Calculated properties

Formula & System & Theory & Remark & Result \\
\hline
an O vacancy with added S near the interface of amorphous SiO2 on amorphous InGaZnO4 (model 2) & 1.2 Å into the amorphous InGaZnO4 from interface 1 & hybrid DFT (HSE06) & one site in one model; the defect moves or rebonds away from this site; a nearby site is lower; a lower structure may be missing; includes a wider rearrangement of the stack; not checked against measurements & S binding energy with E$_F$ at the conduction band edge of a-InGaZnO$_4$ (free-atom reference, positive = bound) 4.50 eV \\
an O vacancy with added S near the interface of amorphous Al2O3 on amorphous InGaZnO4 & 6.4 Å into the amorphous InGaZnO4 from interface 1 & HISS & one site in one model; not checked against measurements & S binding energy at fixed charge state q = 0 (free-atom reference, positive = bound) 3.36 eV; S binding energy with E$_F$ at the conduction band edge of a-InGaZnO$_4$ (free-atom reference, positive = bound) 3.36 eV \\
an O vacancy with added S near the interface of amorphous Al2O3 on amorphous InGa3Zn2O8 & 0.3 Å into the amorphous InGa3Zn2O8 from interface 1 & HISS & one site in one model; not checked against measurements & S binding energy at fixed charge state q = 0 (free-atom reference, positive = bound) 3.54 eV; S binding energy with E$_F$ at the conduction band edge of a-InGa$_3$Zn$_2$O$_8$ (free-atom reference, positive = bound) 3.54 eV \\
defect complex of an oxygen vacancy and an added sulfur atom near the a-HfO$_2$/a-In$_2$O$_3$ heterointerface & 2.0 Å into the a-HfO$_2$ from interface 1 & HISS & one site in one model; a lower structure may be missing; not checked against measurements & energy released on binding a free S atom, with the Fermi level at the valence-band maximum of amorphous In$_2$O$_3$ 7.55 eV; dissociation energy for release of a free S atom, E$_F$ at midgap of a-In$_2$O$_3$ 4.59 eV \\
ordinary Si–Si bond with additional S in the vicinity of the interface of SiO$_2$ with (001) silicon (model 2) & Si side of interface 1, d = 1.9 Å & DFT (r2SCAN) & one site in one model; the passivant doesn't stay bonded at the defect; the defect moves or rebonds away from this site; not checked against measurements & S binding energy at fixed charge state q = 0 (free-atom reference, positive = bound) 3.44 eV; S detachment energy to a free atom (electron chemical potential at the Si valence band top, positive if bound) 3.44 eV; binding energy relative to an isolated S atom with the Fermi level at Si midgap (positive = bound) 3.44 eV; E$_b$ vs. free S atom (E$_F$ = E$_C$ of Si, positive if bound) 3.44 eV \\